DFT results

compound; system; theory; remark; ΔE_mix vs. isostructural 2D InS and 2D GaS [meV atom⁻¹]
ordered In₀.₂₅Ga₀.₇₅S; 2D sheet; GGA-PBEsol; doubtful: the cell and its end members may not have kept one structure; 14.26